DFT results

Ge3Te2Se (P-3m1) | r2SCAN+rVV10 | magnetization M 0.00 μB/atom
Ba2RhNbO6 (Fm-3m) | r2SCAN | magnetization M 0.00 μB/atom
LiNi2O(PO4) (Cc) | r2SCAN+U | magnetization M 0.00 μB/atom
FeF4 (Fdd2) | r2SCAN+U | magnetization M 0.00 μB/atom
ScAgSn (F-43m) | r2SCAN | magnetization M 0.00 μB/atom
SrCaTa2O6 (Pmc21) | r2SCAN | magnetization M 0.00 μB/atom
Ge3C3Sb2 (P3) | r2SCAN+rVV10 | magnetization M 0.00 μB/atom
ZnScInSe4 (C2/c) | r2SCAN+rVV10 | magnetization M 0.00 μB/atom
AlGeSe (P-3m1) | r2SCAN+rVV10 | magnetization M 0.00 μB/atom
Sc2Te3 (R-3c) | r2SCAN+rVV10 | magnetization M 0.00 μB/atom
Zr5TiN2 (Pmma) | r2SCAN | magnetization M 0.00 μB/atom
Co2ZrO4 (I41/a) | r2SCAN | magnetization M 0.00 μB/atom
Sc2NbO5 (Pbcn) | r2SCAN | magnetization M 0.00 μB/atom
HfCr9 (P4/mmm) | r2SCAN+rVV10 | magnetization M 0.18 μB/atom
KClF6 (R-3) | r2SCAN | magnetization M 0.00 μB/atom
CrMoO5 (P-1) | r2SCAN+rVV10 | magnetization M 0.00 μB/atom